Compound, Symmetry, System, Theory, Remark, m_e* [m_0]
T1-phase NaNbO3, Cmcm, -4.5% biaxial strain in the (001) plane, MS2, -, 0.43
trigonal Ba2CaTi3O9, P-3m1, -, r2SCAN+rVV10, -, 0.61
trigonal Ga5AlAs6, P31m, -, SCAN, -, 0.06
Mo2SSe3, P-3m1, +1.5% biaxial strain in the (0001) plane, rVV10, doubtful, 0.73
GaAlP2, Cm, -, DFT-PBEsol, doubtful, 0.34
tetragonal BScN2, P-4m2, -, SCAN, -, 0.65
tetragonal Al3P2As, I-4m2, -, PBE+D4, doubtful, 0.33
LaLuAl2O6, I-42m, at 6 GPa, PBE+D3(BJ), -, 0.71
hexagonal La2O2S, P-3m1, -, DFT-PBE, doubtful, 1.06
trigonal PbSi4C5, P3m1, -, PBE+D3(BJ), -, 0.55
CdBr2, -, "2D sheet, on the lattice of HgBr2", DFT-r2SCAN, -, 0.48
orthorhombic Zr2SnSiO8, Pmmm, -, DFT-PBEsol, -, 0.50